Computed values

r2SCAN predicts that AgAlO2 in Pna21 (+4.5% uniaxial strain along [001], other dimensions held) has a static relative permittivity of 11.
PBEsol gives Sn2HfO6 in P-31m (under uniaxial strain of -1.2% in the [0001] direction) a static relative permittivity of 17.
Measurements on unstrained ZnS (phase not stated) find a static permittivity of 8.7 (polycrystal, static (0 Hz)). PBEsol gives ZnS in P3m1 ((0001)-plane biaxial strain: +2.4%) a static relative permittivity of 9.
In the lab, NaBr (Fm-3m) shows a static permittivity of 6. r2SCAN predicts that NaBr in P42/mnm has a static relative permittivity of 4.